Calculated properties

Task: estimate the r2SCAN meta-GGA result for BaH2 (Fm-3m).
Answer: formation energy -0.6 eV per atom
As measured, BaH2 (Pnma) has a formation enthalpy of -42.7 kcal/mol (298 K).

Task: estimate the r2SCAN+rVV10 result for Rb3OCl (Pnma) (no spin).
Answer: formation energy -1.6 eV per atom

Task: estimate the DFT (PBEsol) result for MgIrGa (Pnma).
Answer: formation energy -0.4 eV per atom

Task: estimate the r2SCAN+rVV10 result for La3GeTe2 (C2/m).
Answer: formation energy -1.7 eV per atom

Task: estimate the r2SCAN+rVV10 result for PbVBO5 (P3121).
Answer: formation energy -2.3 eV per atom

Task: estimate the r2SCAN meta-GGA result for La2NiSiO6 (R-3).
Answer: formation energy -3.1 eV per atom

Q: What does r2SCAN meta-GGA give for Ta3B2 (P4/mbm)?
A: The formation energy is -0.7 eV per atom.

Q: What does r2SCAN+rVV10 give for ordered Hf0.5Zr0.5Se2 (C2/c)?
A: The formation energy is -1.5 eV per atom.

Q: What does r2SCAN+rVV10 give for InS (R3m)?
A: The formation energy is -0.7 eV per atom.
In experiments on InS (Pnnm), the formation enthalpy is -33 kcal/mol, or -0.716 eV/atom (298 K).

Task: estimate the r2SCAN meta-GGA result for YbPtGaAl (Pnma).
Answer: formation energy -1.0 eV per atom

Task: estimate the r2SCAN meta-GGA result for Sr7Mn6O18(O2) (Amm2).
Answer: formation energy -2.5 eV per atom

Task: estimate the r2SCAN+rVV10 result for CaO2 (Pa-3).
Answer: formation energy -2.1 eV per atom
Experimentally, CaO2 (I4/mmm) has a formation enthalpy of -157.5 kcal/mol.

Q: What does HSE06 hybrid DFT give for Cu2O (Pn-3m)?
A: The formation energy is -0.5 eV per atom.
Experimentally, it has a formation enthalpy of -168.6 kJ/mol (cubic).

Q: What does r2SCAN meta-GGA give for Pt2Hf7N6 (P6_3/mmc)?
A: The formation energy is -1.7 eV per atom.

Q: What does r2SCAN+rVV10 give for CuPt-ordered InSb0.5As0.5?
A: The formation energy is -0.3 eV per atom.

Q: What does r2SCAN meta-GGA give for Co2HfGa (Fm-3m)?
A: The formation energy is -0.5 eV per atom.

Task: estimate the r2SCAN meta-GGA result for Li6Zn6SbO4(AsO4)5 (P1).
Answer: formation energy -1.7 eV per atom

Q: What does r2SCAN meta-GGA give for K3SrCaY3Mn4O16 (Pm)?
A: The formation energy is -2.7 eV per atom.

Q: What does HSE06 hybrid DFT give for ordered Sn0.125Ge0.125Si0.75 (R3m)?
A: The formation energy is 0.1 eV per atom.

Q: What does r2SCAN meta-GGA give for YAl2N3 (Cmc2_1)?
A: The formation energy is -1.6 eV per atom.

Task: estimate the r2SCAN+rVV10 result for SnIrTe (P2_1/c).
Answer: formation energy -0.4 eV per atom

Task: estimate the r2SCAN meta-GGA result for ZnGaAsS (Pmm2).
Answer: formation energy -0.7 eV per atom

Task: estimate the HSE06 hybrid DFT result for Si2Te3 (P-3).
Answer: formation energy -0.1 eV per atom
As measured, Si2Te3 (P-31c) has a formation enthalpy of -18.6 kcal/mol (298 K).

Task: estimate the r2SCAN meta-GGA result for ScZrCo2Si2 (P-62m).
Answer: formation energy -0.7 eV per atom

Q: What does r2SCAN+rVV10 give for Ga5AlSb5As (Pmm2)?
A: The formation energy is -0.2 eV per atom.

Task: estimate the r2SCAN+rVV10 result for Zn2InAl3Se8 (P-4).
Answer: formation energy -0.9 eV per atom

Task: estimate the r2SCAN meta-GGA result for Co3Au6Ge5 (P-31m).
Answer: formation energy 0.1 eV per atom

Q: What does HSE06 hybrid DFT give for Co8(TeO4)(SO4)7 (Cmm2)?
A: The formation energy is -1.4 eV per atom.

Q: What does r2SCAN meta-GGA give for Zr3AlC2 MAX phase?
A: The formation energy is -0.9 eV per atom.

Q: What does r2SCAN+rVV10 give for GdInGe30Te24Se8 (Cm)?
A: The formation energy is -0.1 eV per atom.

Q: What does r2SCAN meta-GGA give for Nb2O5 (Pba2)?
A: The formation energy is -2.9 eV per atom.
Experimentally, Nb2O5 (phase not stated) has a formation enthalpy of -1940 kJ/mol, or -2.87 eV/atom (298 K).

Q: What does r2SCANh give for PbCu15Zn8GaSn7S32 (P1)?
A: The formation energy is -0.6 eV per atom.